Simulation summary

* α-cristobalite SiO2(101) with 4.9 single silanols per nm², band of the antisymmetric C-H stretch of CH3 bonded to C (4 modes per cell) at the reacting site after the step O-H* + Hf(MeCp)2Me(OMe) → O-Hf(MeCp)2Me* + MeOH, 1.6 nm² cell: r2SCAN+rVV10 (remark: the product may have lower forms) mean length of the stretching bonds 1.093 Å, Cartesian force constant between the bond's two atoms (along the bond) 29.9 eV/Å²